First-principles data

bismuth manganese trioxide in #9, (310) surface plane / r²SCAN+rVV10 (remark: may be polar) / surface energy 0.57 J/m²
Ti4MnInGa2 in P4/mmm, (100) surface / r²SCAN / surface energy 1.59 J/m²
barium manganese fluoride BaMnF$_{6}$ in #166, (10$\bar{1}$0) surface plane / r²SCAN+U / surface energy 0.36 J/m²
NiAs-type VTe in P63/mmc, (21-30) surface / r²SCAN / surface energy 1.11 J/m²
iron palladium aluminum boride FePd$_{6}$AlB in #75, (201) surface plane / r²SCAN / surface energy 1.68 J/m²
B4C in Cm, (010) surface / r²SCAN / surface energy 3.80 J/m²
nickel germanide Ni$_{9}$Ge in #65, (151) surface plane / r²SCAN / surface energy 1.92 J/m²
yttrium palladium arsenide Y$_{2}$PdAs$_{2}$ in #194, (10$\bar{1}$0) surface plane / r²SCAN / surface energy 1.24 J/m²
Ta2Os3IrAl2 in Pn-3m, (110) surface / r²SCAN / surface energy 2.38 J/m²
actinium bismuth thorium oxide AcBiThO$_{6}$ in #44, (103) surface plane / r²SCAN (remark: perhaps lowered by a distortion) / surface energy 0.76 J/m²
SrFe5P3 in Cmcm, (001) surface / r²SCAN / surface energy 1.31 J/m²
NaGaSe2 in I4/mcm, (100) surface / r²SCAN+rVV10 / surface energy 0.33 J/m²
phoenicochroite (lead chromate oxide), (11$\bar{1}$) surface plane, spin polarisation off / r²SCAN+rVV10 / surface energy 0.47 J/m²
MoMnC in P21/c, (111) surface / r²SCAN / surface energy 2.68 J/m²
ZrIr$_{4}$Zn intermetallic in #123, (112) surface plane / r²SCAN / surface energy 2.48 J/m²
cobalt hydride Co$_{7}$H in #166, (0001) surface plane, another cut of the same face / PBEsol / surface energy 1.64 J/m²